compound; space group; case; functional; n(248 nm, HSE06); Δn at 248 nm (HSE06 bands)
Pb2TeS; R-3m; wavelength: 248; HSE06; 1.17; 0.168